Calculated properties

- Al1 K1 Sb2 Sn1 (space group P3m1, No. 156), temperature: 300, bands: hse06, carriers: electrons, doping: 19: AMSET without the carriers' screening of phonons (r2SCAN's bands fitted to HSE06's, with spin-orbit coupling) Seebeck coefficient with 10¹⁹ electrons per cm³ at 300 K by AMSET -277 μV/K, peak power factor with electrons at 300 K by AMSET 14.6 μW/(cm K²), peak power factor with electrons at 300 K by AMSET along the best axis 18.6 μW/(cm K²), ratio of the best axis's peak power factor with electrons at 300 K by AMSET to the worst axis's at that doping 2.8, peak figure of merit with electrons at 300 K for an assumed lattice 0.35
- Cu3 I1 Te3 Ti1 (space group R3m, No. 160), temperature: 300, bands: hse06, carriers: electrons, doping: 19: AMSET without the carriers' screening of phonons (r2SCAN's bands fitted to HSE06's, with spin-orbit coupling) Seebeck coefficient with 10¹⁹ electrons per cm³ at 300 K by AMSET -478 μV/K, peak power factor with electrons at 300 K by AMSET 17.5 μW/(cm K²), peak power factor with electrons at 300 K by AMSET along the best axis 19.0 μW/(cm K²), ratio of the best axis's peak power factor with electrons at 300 K by AMSET to the worst axis's at that doping 1.3, peak figure of merit with electrons at 300 K for an assumed lattice 0.44
- HgTe6 (space group C2), temperature: 300, bands: hse06, carriers: electrons, doping: 19: AMSET without the carriers' screening of phonons (r2SCAN's bands fitted to HSE06's, with spin-orbit coupling) Seebeck coefficient with 10¹⁹ electrons per cm³ at 300 K by AMSET -329 μV/K, peak power factor with electrons at 300 K by AMSET 41.9 μW/(cm K²), peak power factor with electrons at 300 K by AMSET along the best axis 72.6 μW/(cm K²), ratio of the best axis's peak power factor with electrons at 300 K by AMSET to the worst axis's at that doping 3.6, peak figure of merit with electrons at 300 K for an assumed lattice 0.64